First-principles data

compound & symmetry & system & method & remark & result \\
\hline
Rb₄Al₃InBi₄H₄ & P3m1 & - & PBEsol+D3(BJ) & doubtful: it includes the strain energy of another functional's geometry & formation energy per atom -0.29 eV per atom \\
NiCo₂S₄ (nickel cobalt sulphide) & I4₁/amd & Ni-site Ga, 1 out of 4 & r²SCAN & - & substitution energy E_sub -0.39 eV \\